Calculated properties

We ran DFT (r2SCAN) on TaSi2CGe2 (P3m1) and found that its electronic density of states near the Fermi level (within about 0.2 eV) is 0.454 states/eV per atom.
When Li3Mg3Ag2 (Amm2) (biaxially strained by +2% in the (001) plane) is calculated with DFT (PBEsol), the electronic density of states near the Fermi level (within about 0.2 eV) is 0.361 states/eV per atom, the strain-induced change in total energy is 3.230 meV/atom and the mean biaxial stress (tension positive) is 1.522 GPa.
We ran DFT (r2SCAN) on TiAl (titanium monoaluminide) (C2/m) and found that its electronic density of states near the Fermi level (within about 0.2 eV) is 0.585 states/eV per atom.
When PbSiGe2 (P3m1) (biaxially strained by +3% in the (0001) plane) is calculated with DFT (PBEsol), the electronic density of states near the Fermi level (within about 0.2 eV) is 0.185 states/eV per atom and the mean biaxial stress (tension positive) is 3.023 GPa.
When SnSe2 (stannic selenide) (P63/mmc) is calculated with PBE+D3, the electronic density of states near the Fermi level (within about 0.2 eV) is 0.402 states/eV per atom.
When MnAuCoNi5 (Pmmm) is calculated with DFT (r2SCAN), the electronic density of states near the Fermi level (within about 0.2 eV) is 0.759 states/eV per atom, the spin polarisation near the Fermi level is -60.96 % and the highest spin moment of any atom is 3.556 μ_B.
We ran DFT (PBE) on BaPd2CSe (P4mm) (biaxially strained by +1% in the (100) plane) and found that its electronic density of states near the Fermi level (within about 0.2 eV) is 0.365 states/eV per atom.
When Ti2TaWN4 (P3m1) (ε_biax = +3% in the (0001) plane, all other strains zero) is calculated with DFT (PBEsol), the electronic density of states near the Fermi level (within about 0.2 eV) is 0.442 states/eV per atom, the strain-induced change in total energy is 41.17 meV/atom and the mean biaxial stress (tension positive) is 20.86 GPa.
We ran DFT (PBEsol) on Sr2TiRuO6 (I4/m) (+3% uniaxial deformation along [001], cell otherwise fixed) and found that its electronic density of states near the Fermi level (within about 0.2 eV) is 0.274 states/eV per atom, its spin polarisation near the Fermi level is -62.76 %, its highest spin moment of any atom is 1.346 μ_B, its strain-induced change in total energy is 9.537 meV/atom and its uniaxial stress (tension positive) is 8.737 GPa.
We ran AM05 on AgPbAs (P42/mmc) (under 6 GPa pressure) and found that its electronic density of states near the Fermi level (within about 0.2 eV) is 0.258 states/eV per atom.
We ran DFT (r2SCAN) on TiTaNbN3 (P3m1) and found that its electronic density of states near the Fermi level (within about 0.2 eV) is 0.415 states/eV per atom.
When ScZn3C2 (P6/mmm) is calculated with revPBE (remark: doubtful), the electronic density of states near the Fermi level (within about 0.2 eV) is 0.426 states/eV per atom.
We ran DFT (PBE) on La2MoFeGe2 (P-4m2) and found that its electronic density of states near the Fermi level (within about 0.2 eV) is 1.031 states/eV per atom, its spin polarisation near the Fermi level is -20.62 % and its highest spin moment of any atom is 2.354 μ_B.
When VSnS2Se2 (P3m1) (biaxially strained by -1% in the (0001) plane) is calculated with PBE+D3(BJ), the electronic density of states near the Fermi level (within about 0.2 eV) is 0.331 states/eV per atom, the spin polarisation near the Fermi level is 73.56 %, the highest spin moment of any atom is 1.176 μ_B, the strain-induced change in total energy is 1.984 meV/atom and the mean biaxial stress (tension positive) is -1.481 GPa.
We ran LAK on ZrWN2 (P4/mmm) and found that its electronic density of states near the Fermi level (within about 0.2 eV) is 0.482 states/eV per atom and its ⟨vF⟩ is 6.222 10⁵ m/s.
When CaGaN (P4/nmm) (biaxially strained by -1.6% in the (001) plane) is calculated with DFT (PBEsol), the electronic density of states near the Fermi level (within about 0.2 eV) is 0.145 states/eV per atom, the strain-induced change in total energy is 4.877 meV/atom and the mean biaxial stress (tension positive) is -3.117 GPa.
We ran PW91 on NaSb (P4/mmm) (in the unit cell of NaPb) and found that its electronic density of states near the Fermi level (within about 0.2 eV) is 0.349 states/eV per atom and its ⟨vF⟩ is 10.88 10⁵ m/s.
When AlTiGeN (P-6m2) is calculated with DFT-LDA (remark: doubtful: the k-mesh, or the interpolation on it, may be too coarse), the electronic density of states near the Fermi level (within about 0.2 eV) is 0.353 states/eV per atom.
We ran DFT-LDA on CaIrO3 (calcium iridate) (I4/mcm) and found that its electronic density of states near the Fermi level (within about 0.2 eV) is 0.489 states/eV per atom.
When Mn2Co2N (P4/mmm) (-2% biaxial strain in the (110) plane) is calculated with DFT (PBEsol), the electronic density of states near the Fermi level (within about 0.2 eV) is 1.349 states/eV per atom, the spin polarisation near the Fermi level is 19.14 %, the highest spin moment of any atom is 1.623 μ_B, the strain-induced change in total energy is 10.14 meV/atom and the mean biaxial stress (tension positive) is -8.203 GPa.
We ran DFT (PBEsol) on RuCoAl2 (P21) (biaxially strained by +3% in the (100) plane) and found that its electronic density of states near the Fermi level (within about 0.2 eV) is 0.823 states/eV per atom.
When ZrCoH3 (zirconium cobalt trihydride) (Cmcm) (FM state) is calculated with vdW-DF-C09, the electronic density of states near the Fermi level (within about 0.2 eV) is 0.507 states/eV per atom and the highest spin moment of any atom is 0.005 μ_B.
We ran DFT (PBE) on MnCr2CoB2 (Cm) and found that its electronic density of states near the Fermi level (within about 0.2 eV) is 0.638 states/eV per atom.
When KSnO3 (P4mm) (strained +5.4% in shear between [100] and [001]) is calculated with DFT (PBEsol), the electronic density of states near the Fermi level (within about 0.2 eV) is 0.960 states/eV per atom, the strain-induced change in total energy is 3.305 meV/atom and the stress in shear is 1.189 GPa.
We ran DFT-LDA on Fe3Co3Pb2C2 (Pmmm) and found that its electronic density of states near the Fermi level (within about 0.2 eV) is 0.808 states/eV per atom, its spin polarisation near the Fermi level is 1.32 % and its highest spin moment of any atom is 0.601 μ_B.
When La2TiBiO6 (P4/mmm) is calculated with DFT (PBE) (remark: doubtful), the electronic density of states near the Fermi level (within about 0.2 eV) is 0.701 states/eV per atom and the spin polarisation near the Fermi level is 44.05 %.
We ran vdW-DF on MnFePd6 (P4/mmm) (in the unit cell of MnFeNi6) and found that its electronic density of states near the Fermi level (within about 0.2 eV) is 0.605 states/eV per atom, its spin polarisation near the Fermi level is -4.07 % and its highest spin moment of any atom is 3.274 μ_B.
We ran DFT (r2SCAN) on a two-dimensional structure of GeSc2Se2Te2 and found that its electronic density of states near the Fermi level (within about 0.2 eV) is 0.232 states/eV per atom.
We ran r2SCAN+D3(BJ)-ATM+SOC on AuAlBr4 (R-3m) and found that its electronic density of states near the Fermi level (within about 0.2 eV) is 0.904 states/eV per atom.
When CoCu (R-3m) is calculated with WC, the electronic density of states near the Fermi level (within about 0.2 eV) is 0.955 states/eV per atom, the ⟨vF⟩ is 3.557 10⁵ m/s, the spin polarisation near the Fermi level is -66.08 % and the highest spin moment of any atom is 1.669 μ_B.
When Ba3WSe6 (Fm-3m) is calculated with vdW-DF (remark: doubtful), the electronic density of states near the Fermi level (within about 0.2 eV) is 0.410 states/eV per atom.
When Ba2CeWS6 (P4/mmm) is calculated with DFT (PBEsol) (remark: doubtful), the electronic density of states near the Fermi level (within about 0.2 eV) is 0.479 states/eV per atom.